{"compound": "(10-10) ScNiSn surface", "space_group": "P-62m", "system": "12.3 Å film", "method": "r2SCAN", "density of states within about 0.2 eV of the Fermi energy [states/eV per atom]": 0.589}
{"compound": "(101) ScMo2Al4 surface", "space_group": "I4/mmm", "system": "4.1 Å film", "method": "SG4", "density of states within about 0.2 eV of the Fermi energy [states/eV per atom]": 0.797}
{"compound": "SrCaAuAg", "space_group": "F-43m", "method": "rVV10", "density of states within about 0.2 eV of the Fermi energy [states/eV per atom]": 0.689, "mean Fermi velocity ⟨v_F⟩ [10⁵ m/s]": 6.222}
{"compound": "(010) HfIrAl2 surface", "space_group": "Cmcm", "system": "14.3 Å film", "method": "r2SCAN+SOC", "density of states within about 0.2 eV of the Fermi energy [states/eV per atom]": 0.351}